Simulation summary

formula	symmetry	functional	N(E_F) with SOC [per eV per atom]
OsU2C2	I4/mmm	r²SCAN	0.58